Calculated properties

Formula  Theory  d_V-I (central atom-ligand bond) [Å]  Partial charge on the central V from IAO population analysis [e]  Atoms-in-molecules (AIM) charge of the central V atom [e]
gaseous VI4  PBE0-D3(BJ)  2.485  0.83  1.45